DFT results

Compound & Symmetry & System & Method & Vacuum work function [eV] & observed \\
\hline
rock-salt LaSb & Fm-3m & (100) surface & r2SCAN meta-GGA & 3.87 & - \\
(221) Al2 Fe3 Y1 surface & Cmmm & - & r2SCAN meta-GGA & 3.81 & - \\
(114) Fe3 Rh4 Si1 surface & I4/mmm & - & r2SCAN meta-GGA & 4.84 & - \\
(10-10) Hf5 Ni1 Sn3 surface & P6$_3$/mcm & no spin & r2SCAN meta-GGA & 4.33 & - \\
(12-38) Ag4 Mg1 Sc3 surface & R-3m & - & r2SCAN meta-GGA & 3.46 & - \\
(11-24) Ni2In-type Zr$_2$Al surface & - & - & r2SCAN+rVV10 & 3.82 & - \\
(11-23) Cu3 Ir1 Mg2 surface & R-3m & - & DFT (PBEsol) & 4.22 & - \\
(211) Heusler Pd$_2$HfGa surface & - & - & r2SCAN meta-GGA & 4.04 & - \\
(210) Ca3 In1 O1 surface & Pm-3m & - & r2SCAN meta-GGA & 2.78 & - \\
(101) Pd3 W1 surface & I4/mmm & - & r2SCAN meta-GGA & 4.69 & - \\
Mg2Co3Si & R-3m & (21-31) surface & r2SCAN meta-GGA & 3.75 & - \\
Hf5ZrC4 & C2/m & (11-2) surface & r2SCAN meta-GGA & 3.54 & - \\
(121) Cd2 Pt3 surface & P4/m & - & r2SCAN meta-GGA & 4.84 & - \\
(112) As1 Cu1 Hf1 Si1 surface & P4/nmm & - & r2SCAN+rVV10 & 4.51 & - \\
Ti4GeSi7 & P-1 & (20-1) surface & r2SCAN+rVV10 & 4.53 & - \\
(010) B1 Cd2 Rh2 surface & Cmcm & - & r2SCAN meta-GGA & 3.76 & - \\
NdIrSi3 & I4mm & (100) surface & r2SCAN meta-GGA & 4.17 & - \\
(310) tetragonal Nb$_5$Ge$_3$ surface & - & - & r2SCAN+rVV10 & 4.11 & - \\
(311) Hf1 Ir2 surface & Cmmm & - & r2SCAN meta-GGA & 4.75 & - \\
Fe2Ni3 & C2/m & (11-2) surface & r2SCAN meta-GGA & 4.96 & - \\
(101) C1 Cr2 Si2 Th1 surface & P4/mmm & no spin & DFT-LDA & 4.48 & - \\
Sr8Pd23MoO32 & I-4m2 & (100) surface & r2SCAN meta-GGA & 3.31 & - \\
(100) bcc columbium surface & - & - & r2SCAN meta-GGA & 3.53 & work function = 4.02 eV (single crystal, (100) face) \\
(151) Al3 Ti2 Zn1 surface & Cmmm & - & r2SCAN meta-GGA & 4.25 & - \\